Computed values

Q: What does transition-state theory on rev-vdW-DF2//r2SCAN+rVV10 (no better than guessing on published processes) give for the initial uptake of (ethylcyclopentadienyl)(pyrrolyl)ruthenium after the inhibitor bis(dimethylamino)dimethylsilane (100 Pa; a layer with a one-molecule gap in each cell wherever it stays) on bare Ru(0001) vs. a-SiO2 (4.1 OH/nm²) (precursor partial pressure 10 Pa) (remark: this method missed its lab check on sticking probabilities; first steps on ideal surfaces, not a film's selectivity; one patch of a glass that a learned potential made; the slab has a lower form; this approach missed its lab check on selectivity; uptake on Ru(0001) is rough; uptake on SiO2 is rough)?
A: The decadic logarithm of the uptake rate ratio r(Ru(0001))/r(SiO2) at 250 °C is 6.1.